Calculated properties

When anti-Ruddlesden-Popper Ca4Sb2O [I4/mmm, No. 139] is calculated with perturbation theory for the dielectric response (r2SCAN), the electronic dielectric constant used for the polaron calculation is 7.71.